When a Zr substitutional on Al neighboring a N vacancy defect in AlN (charge 0, spin 1, about Cs symmetry, nucleus: Al with 4 N at 1.87 to 1.90 Å, 5.31 Å from the atom with the most spin, mean of 2 alike) is calculated with r²SCAN on HSE06 geometries, the ²⁷Al nuclear quadrupole coupling constant (NQCC) is 1.84 MHz and the N↑ − N↓ in the atom's Voronoi cell is 0.007 electrons.